LuPd on amorphous Al2O3 by DFT-r2SCAN (remark: a learned potential made the glass; this method failed a lab check: effective work function on HfO₂) => effective metal work function 3.60 eV
amorphous Al₂O₃ with a Re₃Cr overlayer by DFT-r2SCAN (remark: a learned potential made the glass; this method failed a lab check: effective work function on HfO₂) => effective metal work function 4.29 eV
amorphous SiO₂ with a Mo₃Ta overlayer by DFT-r2SCAN (remark: a learned potential made the glass) => effective metal work function 3.97 eV, vacuum work function of the electrode cleaved from the insulator 4.03 eV, unrelaxed work of separation 1.92 J m-2
Cd3Fe on amorphous Al2O3 by DFT-r2SCAN (remark: a learned potential made the glass; this method failed a lab check: effective work function on HfO₂) => effective metal work function 3.92 eV
amorphous SiO₂ with an Y₃Mo overlayer by DFT-r2SCAN (remark: a learned potential made the glass) => effective metal work function 3.07 eV, vacuum work function of the electrode cleaved from the insulator 2.84 eV
amorphous Al₂O₃ with a ReW overlayer by DFT-r2SCAN (remark: a learned potential made the glass; this method failed a lab check: effective work function on HfO₂) => effective metal work function 4.03 eV
Al3Ir on amorphous Al2O3 by DFT-r2SCAN (remark: a learned potential made the glass; this method failed a lab check: effective work function on HfO₂) => effective metal work function 3.71 eV
amorphous SiO₂ with a CoPd overlayer by DFT-r2SCAN (remark: a learned potential made the glass) => effective metal work function 4.62 eV, vacuum work function of the electrode cleaved from the insulator 4.71 eV, unrelaxed work of separation 0.551 J m-2
La3Ta on amorphous Al2O3 by DFT-r2SCAN (remark: a learned potential made the glass; this method failed a lab check: effective work function on HfO₂) => effective metal work function 3.44 eV
amorphous HfSiO₄ with a Be overlayer by DFT-r2SCAN (remark: a learned potential made the glass; this method failed a lab check: effective work function on HfO₂) => effective metal work function 3.92 eV
amorphous HfO₂ with a ScY overlayer by DFT-r2SCAN (remark: a learned potential made the glass; this method failed a lab check: effective work function on HfO₂) => effective metal work function 3.29 eV
Os3Au on amorphous SiO2 by DFT-r2SCAN (remark: a learned potential made the glass) => effective metal work function 4.53 eV, vacuum work function of the electrode cleaved from the insulator 4.76 eV, unrelaxed work of separation 0.248 J m-2
amorphous SiO₂ with an Y₃Ag overlayer by DFT-r2SCAN (remark: a learned potential made the glass) => effective metal work function 3.29 eV, vacuum work function of the electrode cleaved from the insulator 2.94 eV
Tl on amorphous ZrO2 by DFT-r2SCAN (remark: a learned potential made the glass; this method failed a lab check: effective work function on HfO₂) => effective metal work function 3.83 eV
Ta3Ag on amorphous SiO2 by DFT-r2SCAN (remark: a learned potential made the glass) => effective metal work function 3.88 eV, vacuum work function of the electrode cleaved from the insulator 3.84 eV, unrelaxed work of separation 1.21 J m-2
amorphous Al₂O₃ with a Pt₃Ti overlayer by DFT-r2SCAN (remark: a learned potential made the glass; this method failed a lab check: effective work function on HfO₂) => effective metal work function 4.88 eV
amorphous HfO₂ with a PtRu overlayer by DFT-r2SCAN (remark: a learned potential made the glass; this method failed a lab check: effective work function on HfO₂) => effective metal work function 4.77 eV
amorphous HfO₂ with a Ba₃Ir overlayer by DFT-r2SCAN (remark: a learned potential made the glass; this method failed a lab check: effective work function on HfO₂) => effective metal work function 3.21 eV
amorphous ZrO₂ with an AuRe overlayer by DFT-r2SCAN (remark: a learned potential made the glass; this method failed a lab check: effective work function on HfO₂) => effective metal work function 4.49 eV
amorphous Al₂O₃ with a Ti₃Be overlayer by DFT-r2SCAN (remark: a learned potential made the glass; this method failed a lab check: effective work function on HfO₂) => effective metal work function 3.86 eV
Pt3Hf on amorphous Al2O3 by DFT-r2SCAN (remark: a learned potential made the glass; this method failed a lab check: effective work function on HfO₂) => effective metal work function 4.89 eV
BaMo on amorphous HfO2 by DFT-r2SCAN (remark: a learned potential made the glass; this method failed a lab check: effective work function on HfO₂) => effective metal work function 3.31 eV
amorphous HfO₂ with a W₃Tc overlayer by DFT-r2SCAN (remark: a learned potential made the glass; this method failed a lab check: effective work function on HfO₂) => effective metal work function 3.97 eV
amorphous Al₂O₃ with a PtTc overlayer by DFT-r2SCAN (remark: a learned potential made the glass; this method failed a lab check: effective work function on HfO₂) => effective metal work function 4.95 eV